DFT results

Task: estimate the r2SCAN+rVV10 result for K4TeI2 (P4122).
Answer: formation energy -1.37 eV/atom

Task: estimate the DFT-r2SCAN result for Ge₅P₄ (C2/m).
Answer: shear modulus 20 GPa and Young's modulus 47 GPa

Task: estimate the DFT-HSE06 result for Cr₃FeS₆ (R3).
Answer: calculated least direct gap 1.78 eV and density 3.54 g/cm³

Q: What does DFT-r2SCAN give for PbO (Fm-3m)?
A: The density is 10.45 g/cm³, the cohesive energy is 3.83 eV/atom and the states at Fermi level is 0.013 per eV per atom.
Experiment gives PbO (litharge, α, P4/nmm) a density of 9280 kg/m³. Experiment gives PbO (red, P4/nmm) a cohesive energy of 3.4214 eV per atom (0 K).

Task: estimate the DFT-HSE06 result for VFeO₃ (Pnma).
Answer: band gap by HSE06 0.83 eV

Q: What does DFT-r2SCAN give for GdZnSi (I-4m2)?
A: The bulk modulus is 90 GPa.

Task: estimate the DFT-HSE06 result for PbCa₂I₆ (P-3m1).
Answer: calculated least direct gap 3.34 eV

Q: What does DFT-r2SCAN give for InNaTe₂ (I4/mcm)?
A: The formation energy is -0.75 eV/atom.

Task: estimate the r2SCAN+U result for Fe₄HoBaO₇ (C2).
Answer: volume 13.7 Å³/atom

Q: What does DFT-r2SCAN give for ThCeC (P4/nmm)?
A: The largest atomic moment is 0.89 μB, the magnetisation is 0.00 T, the size of the spin polarisation at Fermi level is 0.0 % and the lead of parallel spins over the best other order is -93.5 meV per magnetic atom.

Task: estimate the r2SCAN+rVV10 result for ZrSc₂BaSe₆ (R-3).
Answer: Debye mean of the sound speeds 2.42 km/s, highest sound speed in any direction 4.46 km/s, lowest sound speed in any direction 1.73 km/s, acoustic impedance of a polycrystal 17.2 MRayl and least lattice thermal conductivity at 300 K by Cahill's model 0.46 W/(m K)

Task: estimate the r2SCAN+rVV10 result for Cs3BP2 (R-3m).
Answer: formation energy -0.58 eV/atom

Q: What does DFT-r2SCAN give for CoNi2Sn4 (C2/m)?
A: The shear modulus is 55 GPa and the Young's modulus is 143 GPa.

Task: estimate the DFT-PBE result for MgAuGa (P63/mmc).
Answer: shear modulus 21 GPa and Young's modulus 57 GPa

Task: estimate the DFT-r2SCAN result for RaBa2Mn2O8 (R-3m).
Answer: formation energy -2.54 eV/atom

Task: estimate the r2SCAN+rVV10 result for Cr₂SiO₄ (I4₁/amd).
Answer: formation energy -2.39 eV/atom

Task: estimate the DFT-r2SCAN result for IrCu₃Ac₄O₁₂ (C2/m).
Answer: largest atomic moment 0.68 μB

Task: estimate the r2SCAN+rVV10 result for PdPb₂I₆ (P2₁/c).
Answer: net magnetic moment 0.00 μB/atom

Q: What does DFT-r2SCAN give for CaC2-type BaO₂?
A: The bulk modulus is 77 GPa.
Measurements on BaO2 (I4/mmm) find a bulk modulus of 105 GPa.

Q: What does DFT-r2SCAN give for Rb2InH2(BH4) (P21/m)?
A: The electronic permittivity by r2SCAN is 3.90.

Task: estimate the DFT-r2SCAN result for CaMnSb2 (P4/nmm).
Answer: density 5.38 g/cm³, cohesive energy 3.30 eV/atom and states at Fermi level 0.165 per eV per atom
Experiment gives CaMnSb2 (SrZnSb2 type, Pnma) a density of 5.43 g/cm³ (single crystal, X-ray density, X-ray diffraction).

Task: estimate the r2SCAN+U result for WMoH2Br4 (C2/m).
Answer: formation energy -0.38 eV/atom

Q: What does DFT-r2SCAN give for Sn₂Ga₄Mn₆Li (Amm2)?
A: The largest atomic moment is 3.43 μB, the magnetisation is 0.00 T, the size of the spin polarisation at Fermi level is 0.0 % and the lead of parallel spins over the best other order is -133 meV per magnetic atom.

Task: estimate the r2SCAN+U result for NiSbO₄ (I4₁md).
Answer: largest atomic moment 1.23 μB, magnetisation 0.18 T, size of the spin polarisation at Fermi level 100 % and lead of parallel spins over the best other order 67 meV per magnetic atom